DFT results

At the r²SCAN+rVV10 level, an Al atom (in C2H6Al; bonded to 2 C, and to 2 P of the surface) of the adsorbed product of the step AlMe3 → AlMe2* + Me* on clean InP(110) surface (coverage 0.68 × 10¹⁴ cm⁻²) (remark: the product may have lower forms) shows an Al-C bond length (min) of 1.95 Å, a largest bond length d(Al–C) of 1.98 Å, a shortest Al–P bond length to the surface of 2.48 Å, a distance from Al to the farthest surface P atom bonded to it of 2.59 Å and a height h above the top non-H atom of the adsorbate-free slab of 1.3 Å.